Q: What does DD-PBE0 on HSE06 geometries give for a F dopant on an O site complexed with a Nb dopant on a Zr site in monoclinic zirconia (space group P2$_1$/c) (net charge +1, electron spin 1/2, host O site with 3 bonds to Zr averaging 2.09 Å, symmetry close to C1)?
A: The spin population summed over all F atoms is 0.03 electrons, the spin population summed over all Nb atoms is 0.78 electrons, the spin population summed over all O atoms is 0.16 electrons and the spin population summed over all Zr atoms is 0.03 electrons.